Simulation summary

When the Cr interstitial in elemental silicon (Si) (q = +1, S = 5/2, without phonon–carrier scattering, n_def = 1×10²⁰ cm⁻³) is calculated with HSE06 (partly with r2SCAN force constants) + T-matrix and Boltzmann transport (remark: the same calculation in r2SCAN missed its lab check on dopants that give free carriers; leaves out scattering by the defect's spin or reorientation), the reduction of the lattice thermal conductivity at 300 K is 47 % and the added thermal resistivity at 300 K is 5.2 m K/kW.
We ran DFT-r2SCAN on C at the asymmetric 35.4° grain boundary (1 -4 1)/(-11 -4 5) (Σ27) in L12 Al3Sc (minimum-energy arrangement found, solute density 1.88 atoms nm⁻²) and found that its shortest C-Al distance is 1.99 Å and its mean Voronoi volume of the C solute atoms is 10.6 Å³.
We ran r2SCAN-D4/SMD//B3LYP-D4 on the aqueous cleavage of the Si-N bond of SiF3-NHSi(OH)3 (a cluster model of silicon nitride) by HF2⁻ (3 further explicit waters, etchant at 1 mol/L, associative path) (remark: this method missed its lab check; the change with temperature is unreliable; ωB97M-V's Si-N barriers are far below those from measured etch rates) and found that its log10 of the Eyring rate per bond in s⁻¹ (80 °C, 1 mol/L of etchant) is 9.3.
When an inhibitor layer of butylphosphonic acid (bound by BuPO3H2 + OH* → PC4H10O3* + H2O) on OH-terminated amorphous Al2O3 (7.2 OH nm⁻²) (surface cell area 1.11 nm²) is calculated with HSE06-D3(BJ)//r2SCAN+rVV10 (remark: r2SCAN+rVV10 missed its lab check on layers' densities and losses; one patch of a glass that a learned potential made; the slab has a lower form), the reaction energy per added molecule (from 5.4 to 6.3 per nm²) is 3.95 eV.